Calculated properties

* O dangling bond (backed by two Hf) with F in place of the O near the interface of amorphous HfO2 on monolayer MoS2, distance from interface 2 into the amorphous HfO$_{2}$: 1.4 Å: HSE06+D3(BJ) (remark: one site in one model; not checked against measurements) passivation reaction energy (negative if exothermic) exchanging atoms with F2 molecules and O2 molecules (Fermi level at mid-gap of monolayer MoS2) -2.88 eV